Computed values

monoclinic Mo3Ti4 (C2/m), (001) facet, 10.4 Å film by HSEsol (remark: doubtful: it includes the strain energy of another functional's geometry) -> surface energy 2.75 J/m²
trigonal Sn8Cu3Au5 (P-3m1), Si on the Sn site (site 4 of 4), 1 in 24 by DFT-PBEsol -> average DOS within approximately ±0.4 eV of the Fermi level 0.349 states/eV per atom
tetragonal Ir3VTi4 (I4/mmm), (100) facet, 10.8 Å film by DFT-r2SCAN -> work function φ 4.48 eV
cubic GaInLa2 (Fm-3m), (110) facet, 13.5 Å film by DFT-r2SCAN -> average DOS within approximately ±0.2 eV of the Fermi level 0.699 states/eV per atom
orthorhombic HfInAgS3 (Cmcm), (110) facet, 7.0 Å film by DFT-r2SCAN -> surface energy 0.53 J/m²
trigonal Al3Sc9N2 (P-3m1) by r2SCAN+rVV10 -> average DOS within approximately ±0.4 eV of the Fermi level 0.761 states/eV per atom
monoclinic NiNaSO4F (C2/c), neutral vacancy on the F sublattice, 32-atom cell by HSEsol (remark: not the ground state) -> calculated gap between the highest occupied and lowest unoccupied levels 2.192 eV, cell spin magnetic moment 7 μB, largest local magnetic moment (spin contribution) 1.767 μB
tetragonal SnAuNi2 (I4/mmm) by DFT-r2SCAN -> average DOS within approximately ±0.4 eV of the Fermi level 0.541 states/eV per atom
Zr6C3N2 (C2/m) by SevenNet-l3i5 (machine-learned potential) -> ΔHf -1.18 eV atom⁻¹
monoclinic AuSrSbTe3 (P2_1/m), (010) facet, 6.6 Å film by mTASK -> valence band maximum below the vacuum level 4.38 eV
orthorhombic Pt3Ti3GeSi2 (Imm2), neutral vacancy on the Ti sublattice (site 2 of 2), 36-atom cell by HISS -> calculated maximum gap around the Fermi energy 0.623 eV, calculated gap between the highest occupied and lowest unoccupied levels 0.000 eV, cell spin magnetic moment 2 μB, largest local magnetic moment (spin contribution) 0.139 μB
rhombohedral NbZrHf2N3 (R3m), (11-20) facet, 4.8 Å film by DFT-PBEsol -> work function φ 3.45 eV
trigonal In2Ca2S5 (P-3m1), nanosheet, 2 layers by r2SCAN+D3(BJ) -> valence band maximum below the vacuum level 5.89 eV
trigonal SnGe11 (P31m), neutral Sn-on-Ge antisite (site 1 of 5), 36-atom cell, Ge-rich by DFT-PBEsol (remark: doubtful) -> E_form -0.33 eV
tetragonal RhMnBaAs2 (I-4m2) by DFT-r2SCAN -> average DOS within approximately ±0.4 eV of the Fermi level 0.578 states/eV per atom, spin polarisation near the Fermi level 32.26 %, largest local magnetic moment (spin contribution) 3.395 μB
SrAu2Ag2 (I4/mmm), In substituting for Ag, 1 in 10 by DFT-r2SCAN -> substitution energy -0.46 eV